Calculated properties

HSE run on HfZrO4 (Pc), Al on Hf's site next to La on Zr's site, polar orthorhombic phase, Hf and Zr in alternate (001) planes, charge -1, spin 1/2, about C1 symmetry, nucleus: Al with 5 O at 1.84 to 1.98 Å, part of the defect, 1.87 Å from the atom with the most spin (remark: this charge is never the stable one) finished: quadrupole coupling eQVzz/h of ²⁷Al = 3.22 MHz, field-gradient asymmetry η = 0.46, net spin on the atom (in its Voronoi cell) = -0.005 electrons, net s spin on the atom (in its PAW sphere) = -0.001 electrons, net p spin on the atom (in its PAW sphere) = -0.002 electrons, net d spin on the atom (in its PAW sphere) = -0.001 electrons
PBEsol on HSE06 geometries run on θ-Al2O3, H interstitial defect paired with N substituting for O (H_i–N_O), charge -1, spin 1/2, on the O site with 3 Al at a mean 1.83 Å, about Cs symmetry, nucleus: Al with 6 O at 1.78 to 2.03 Å, 4.69 Å from the atom with the most spin (remark: this charge is never the stable one) finished: quadrupole coupling eQVzz/h of ²⁷Al = -7.93 MHz, net spin on the atom (in its Voronoi cell) = 0.013 electrons
r²SCAN on HSE06 geometries run on wurtzite AlN, O substituting for N paired with B substituting for Al (O_N–B_Al), charge 0, spin 1/2, about Cs symmetry, nucleus: Al with 4 N at 1.88 to 1.94 Å, 3.25 Å from the atom with the most spin finished: quadrupole coupling eQVzz/h of ²⁷Al = -2.33 MHz, net spin on the atom (in its Voronoi cell) = 0.022 electrons
r²SCAN on HSE06 geometries run on hafnon (HfSiO4), Ti substituting for Hf paired with Al substituting for Si (Ti_Hf–Al_Si), charge +2, spin 3/2, about C1 symmetry, nucleus: Al with 4 O at 1.69 to 1.81 Å, part of the defect, 1.81 Å from the atom with the most spin finished: quadrupole coupling eQVzz/h of ²⁷Al = -13.4 MHz, net spin on the atom (in its Voronoi cell) = -0.010 electrons
HSE run on hexagonal La2O3 (P-3m1), Y substituting for La paired with Al substituting for La (Y_La–Al_La), charge +1, spin 1/2, about C1 symmetry, nucleus: Al with 4 O at 1.80 to 1.81 Å, part of the defect, 3.58 Å from the atom with the most spin (remark: a lower, rearranged state exists) finished: quadrupole coupling eQVzz/h of ²⁷Al = 8.41 MHz, field-gradient asymmetry η = 0.17, net spin on the atom (in its Voronoi cell) = -0.001 electrons
r²SCAN on HSE06 geometries run on monoclinic ZrO2 (P2_1/c), N substituting for O paired with Al substituting for Zr (N_O–Al_Zr), charge +1, spin 1/2, on the O site with 3 Zr at a mean 2.09 Å, about C1 symmetry, nucleus: Al with 4 O at 1.79 to 2.08 Å and 1 N at 1.93 Å, part of the defect, 1.93 Å from the atom with the most spin (remark: this charge is never the stable one) finished: quadrupole coupling eQVzz/h of ²⁷Al = -6.96 MHz, net spin on the atom (in its Voronoi cell) = -0.004 electrons
r²SCAN on HSE06 geometries run on alpha-quartz GeO2, Y substituting for Ge paired with Al substituting for Ge (Y_Ge–Al_Ge), charge -1, spin 1/2, about C1 symmetry, nucleus: Al with 4 O at 1.72 to 1.81 Å, part of the defect, 1.81 Å from the atom with the most spin finished: quadrupole coupling eQVzz/h of ²⁷Al = 11.4 MHz, net spin on the atom (in its Voronoi cell) = -0.011 electrons
r²SCAN on HSE06 geometries run on cubic MgO (Fm-3m), Ti substituting for Mg paired with Al substituting for Mg (Ti_Mg–Al_Mg), charge +1, spin 1, about C2v symmetry, nucleus: Al with 6 O at 1.95 to 1.97 Å, part of the defect, 3.0 Å from the atom with the most spin finished: quadrupole coupling eQVzz/h of ²⁷Al = 0.86 MHz, net spin on the atom (in its Voronoi cell) = 0.005 electrons